Computed values

Q: What does PBEsol (partly with r2SCAN force constants) + T-matrix and Boltzmann transport give for O on the P site in c-BP (charge state q = 0, spin S = 1/2) (remark: the same calculation in r2SCAN missed its lab check; leaves out scattering by the defect's spin or reorientation; from a small supercell, whose images affect the defect strongly)?
A: The threshold defect concentration (lowering the lattice thermal conductivity at 300 K by 10%) is 6.6e+18 cm⁻³ and the threshold defect concentration (lowering the lattice thermal conductivity at 300 K by 50%) is 9e+19 cm⁻³.

Task: estimate the HSE06 (partly with r2SCAN force constants) + T-matrix and Boltzmann transport result for an As interstitial in c-BN (defect charge +3, carrier-phonon scattering not included) (remark: the same calculation in r2SCAN missed its lab check on dopants that give free carriers; the defect's scattering is probably a little low).
Answer: threshold defect concentration (lowering the lattice thermal conductivity at 300 K by 10%) 1.4e+18 cm⁻³ and threshold defect concentration (lowering the lattice thermal conductivity at 300 K by 50%) 2.3e+19 cm⁻³

Task: estimate the PBEsol (partly with r2SCAN force constants) + T-matrix and Boltzmann transport result for H on the N site in AlN (uncharged, H shifted off its lattice site, akin to an interstitial next to a vacancy, mean over directions) (remark: the same calculation in r2SCAN missed its lab check).
Answer: threshold defect concentration (lowering the lattice thermal conductivity at 300 K by 10%) 4.4e+18 cm⁻³ and threshold defect concentration (lowering the lattice thermal conductivity at 300 K by 50%) 5.9e+19 cm⁻³

Task: estimate the r2SCAN + T-matrix and Boltzmann transport result for Cu on the C site in 4H-SiC (4H polytype, C k site, charge state +3, Cu relaxed off-site, free-carrier scattering neglected, directionally averaged) (remark: this method missed its lab check on dopants that give free carriers; the defect's scattering is probably a little low; may not be converged in the phonon mesh).
Answer: threshold defect concentration (lowering the lattice thermal conductivity at 300 K by 10%) 1.9e+18 cm⁻³ and threshold defect concentration (lowering the lattice thermal conductivity at 300 K by 50%) 3.9e+19 cm⁻³

Task: estimate the HSE06 (partly with r2SCAN force constants) + T-matrix and Boltzmann transport result for a Si interstitial in InAs (defect charge +2, carrier-phonon scattering not included) (remark: the same calculation in r2SCAN missed its lab check on dopants that give free carriers; the defect's scattering is probably a little low).
Answer: threshold defect concentration (lowering the lattice thermal conductivity at 300 K by 10%) 1.3e+19 cm⁻³ and threshold defect concentration (lowering the lattice thermal conductivity at 300 K by 50%) 2.7e+20 cm⁻³

Task: estimate the HSE06 (partly with r2SCAN force constants) + T-matrix and Boltzmann transport result for Ca on Zn's site in ZnInGaO4 in R3m (ordered model, neutral, averaged over directions) (remark: the same calculation in r2SCAN missed its lab check; the real, disordered material conducts heat much less well).
Answer: threshold defect concentration (lowering the lattice thermal conductivity at 300 K by 10%) 1.1e+20 cm⁻³

Q: What does HSE06 (partly with r2SCAN force constants) + T-matrix and Boltzmann transport give for the Al vacancy in corundum (Al2O3) (charge state -3, free-carrier scattering neglected, directionally averaged) (remark: the same calculation in r2SCAN missed its lab check on dopants that give free carriers; the defect's scattering is probably a little low; the change in the bonds probably reaches beyond the atoms calculated; a lower structure may have been missed; this charge state may not be the stable one)?
A: The threshold defect concentration (lowering the lattice thermal conductivity at 300 K by 10%) is 2.9e+19 cm⁻³ and the threshold defect concentration (lowering the lattice thermal conductivity at 300 K by 50%) is 4.9e+20 cm⁻³.

Q: What does r2SCAN + T-matrix and Boltzmann transport give for Ge on the Si site in beta-Si3N4 (uncharged defects, mean over crystal directions) (remark: this method missed its lab check; this method makes the pure crystal's conductivity far too high; a defect's relative effect may be much too large)?
A: The threshold defect concentration (lowering the lattice thermal conductivity at 300 K by 10%) is 7.4e+18 cm⁻³ and the threshold defect concentration (lowering the lattice thermal conductivity at 300 K by 50%) is 1.2e+20 cm⁻³.

Task: estimate the r2SCAN + T-matrix and Boltzmann transport result for a B interstitial in C in Fd-3m (charge state q = 0, spin S = 1/2) (remark: this method missed its lab check; leaves out scattering by the defect's spin or reorientation).
Answer: threshold defect concentration (lowering the lattice thermal conductivity at 300 K by 10%) 1.7e+18 cm⁻³ and threshold defect concentration (lowering the lattice thermal conductivity at 300 K by 50%) 2.4e+19 cm⁻³

Q: What does r2SCAN + T-matrix and Boltzmann transport give for a B interstitial in MgO (defect charge +3, carrier-phonon scattering not included) (remark: this method missed its lab check on dopants that give free carriers; the defect's scattering is probably a little low)?
A: The threshold defect concentration (lowering the lattice thermal conductivity at 300 K by 10%) is 1.7e+19 cm⁻³ and the threshold defect concentration (lowering the lattice thermal conductivity at 300 K by 50%) is 2.5e+20 cm⁻³.

Task: estimate the r2SCAN + T-matrix and Boltzmann transport result for interstitial Ar in diamond cubic Si in Fd-3m (neutral) (remark: this method missed its lab check).
Answer: threshold defect concentration (lowering the lattice thermal conductivity at 300 K by 10%) 7.1e+18 cm⁻³ and threshold defect concentration (lowering the lattice thermal conductivity at 300 K by 50%) 1.2e+20 cm⁻³

Task: estimate the r2SCAN + T-matrix and Boltzmann transport result for interstitial O in zinc-blende GaP in F-43m (neutral) (remark: this method missed its lab check; rough, as an atom is too loosely held to be harmonic).
Answer: threshold defect concentration (lowering the lattice thermal conductivity at 300 K by 10%) 7.9e+18 cm⁻³ and threshold defect concentration (lowering the lattice thermal conductivity at 300 K by 50%) 1.1e+20 cm⁻³

Task: estimate the HSE06 (partly with r2SCAN force constants) + T-matrix and Boltzmann transport result for a Zn interstitial in GaAs (defect charge +2, carrier-phonon scattering not included) (remark: the same calculation in r2SCAN missed its lab check on dopants that give free carriers; the defect's scattering is probably a little low).
Answer: threshold defect concentration (lowering the lattice thermal conductivity at 300 K by 10%) 9.1e+18 cm⁻³ and threshold defect concentration (lowering the lattice thermal conductivity at 300 K by 50%) 1.5e+20 cm⁻³

Q: What does PBEsol (partly with r2SCAN force constants) + T-matrix and Boltzmann transport give for C on the In site in InP (defect charge +1, carrier-phonon scattering not included) (remark: the same calculation in r2SCAN missed its lab check on dopants that give free carriers; the defect's scattering is probably a little low)?
A: The threshold defect concentration (lowering the lattice thermal conductivity at 300 K by 10%) is 4e+18 cm⁻³ and the threshold defect concentration (lowering the lattice thermal conductivity at 300 K by 50%) is 6e+19 cm⁻³.

Task: estimate the HSE06 (partly with r2SCAN force constants) + T-matrix and Boltzmann transport result for S on the P site in zinc-blende AlP (defect charge +1, carrier-phonon scattering not included) (remark: the same calculation in r2SCAN missed its lab check on dopants that give free carriers; the defect's scattering is probably a little low).
Answer: threshold defect concentration (lowering the lattice thermal conductivity at 300 K by 10%) 1.4e+20 cm⁻³

Q: What does r2SCAN + T-matrix and Boltzmann transport give for Si on the In site in bixbyite In2O3 in Ia-3 (In position of site symmetry S6, defect charge +1, electron-phonon scattering not included) (remark: this method missed its lab check on dopants that give free carriers; the defect's scattering is probably a little low)?
A: The threshold defect concentration (lowering the lattice thermal conductivity at 300 K by 10%) is 1.3e+20 cm⁻³.

Task: estimate the PBEsol (partly with r2SCAN force constants) + T-matrix and Boltzmann transport result for C on Al's site in zinc-blende AlAs in F-43m (charge +1, no free-carrier scattering) (remark: the same calculation in r2SCAN missed its lab check on dopants that give free carriers; the defect's scattering is probably a little low).
Answer: threshold defect concentration (lowering the lattice thermal conductivity at 300 K by 10%) 8.4e+18 cm⁻³ and threshold defect concentration (lowering the lattice thermal conductivity at 300 K by 50%) 1.4e+20 cm⁻³

Task: estimate the HSE06 (partly with r2SCAN force constants) + T-matrix and Boltzmann transport result for As on the N site in GaN (defect charge +1, spin moment 1 μB, scattering by free carriers excluded, direction-averaged) (remark: the same calculation in r2SCAN missed its lab check on dopants that give free carriers; the defect's scattering is probably a little low; leaves out scattering by the defect's spin or reorientation; rough, as its electronic state depends on the k-points).
Answer: threshold defect concentration (lowering the lattice thermal conductivity at 300 K by 10%) 2.5e+18 cm⁻³ and threshold defect concentration (lowering the lattice thermal conductivity at 300 K by 50%) 3.7e+19 cm⁻³

Task: estimate the r2SCAN + T-matrix and Boltzmann transport result for Y on the Ga site in beta-Ga2O3 (Ga(oct) site, charge state 0, directional average) (remark: this method missed its lab check).
Answer: threshold defect concentration (lowering the lattice thermal conductivity at 300 K by 10%) 3.9e+19 cm⁻³ and threshold defect concentration (lowering the lattice thermal conductivity at 300 K by 50%) 8.8e+20 cm⁻³

Task: estimate the r2SCAN + T-matrix and Boltzmann transport result for N on the O site in rutile SnO2 in P42/mnm (charge state -1, free-carrier scattering neglected, directionally averaged) (remark: this method missed its lab check on dopants that give free carriers; the defect's scattering is probably a little low).
Answer: threshold defect concentration (lowering the lattice thermal conductivity at 300 K by 10%) 2e+20 cm⁻³

Task: estimate the HSE06 (partly with r2SCAN force constants) + T-matrix and Boltzmann transport result for interstitial Ni in AlSb in F-43m (neutral) (remark: the same calculation in r2SCAN missed its lab check).
Answer: threshold defect concentration (lowering the lattice thermal conductivity at 300 K by 10%) 5.3e+18 cm⁻³ and threshold defect concentration (lowering the lattice thermal conductivity at 300 K by 50%) 7.6e+19 cm⁻³

Q: What does r2SCAN + T-matrix and Boltzmann transport give for H on the O site in bromellite (BeO) (charge state +1, free-carrier scattering neglected, directionally averaged) (remark: this method missed its lab check on dopants that give free carriers; the defect's scattering is probably a little low)?
A: The threshold defect concentration (lowering the lattice thermal conductivity at 300 K by 10%) is 1e+19 cm⁻³ and the threshold defect concentration (lowering the lattice thermal conductivity at 300 K by 50%) is 1.2e+20 cm⁻³.

Task: estimate the HSE06 (partly with r2SCAN force constants) + T-matrix and Boltzmann transport result for F on the As site in cubic BAs in F-43m (q = +1, S = 1/2, F relaxed off-site, no electron-phonon scattering) (remark: the same calculation in r2SCAN missed its lab check on dopants that give free carriers; leaves out scattering by the defect's spin or reorientation; from a small supercell, whose images affect the defect strongly).
Answer: threshold defect concentration (lowering the lattice thermal conductivity at 300 K by 10%) 2.5e+17 cm⁻³ and threshold defect concentration (lowering the lattice thermal conductivity at 300 K by 50%) 2.5e+18 cm⁻³

Q: What does PBEsol (partly with r2SCAN force constants) + T-matrix and Boltzmann transport give for Hf on the Ge site in zinc-blende Ge0.5Si0.5 (ordered structure, neutral charge state, off-center Hf) (remark: the same calculation in r2SCAN missed its lab check; from a small supercell, whose images affect the defect strongly; the real, disordered material conducts heat much less well)?
A: The threshold defect concentration (lowering the lattice thermal conductivity at 300 K by 10%) is 7.6e+17 cm⁻³ and the threshold defect concentration (lowering the lattice thermal conductivity at 300 K by 50%) is 2e+19 cm⁻³.